DFT results

Calculations on HfTi2VO8 [Pm] with PBEsol yield a largest atomic spin magnetic moment of 0.733 μB. With HSE06, we obtain for Bi1 I2 Mn2 Sb1 Se4 [Cm] a largest atomic spin magnetic moment of 4.478 μB. Calculations on N on the O site (N_O) (site 1 of 5) in triclinic Mg2B2O5 (N doping level: 10%) with PBE (remark: doubtful) yield a largest atomic spin magnetic moment of 0.573 μB. With PBEsol, we obtain for Cu1 F6 Sn1 [P-1] a largest atomic spin magnetic moment of 0.742 μB.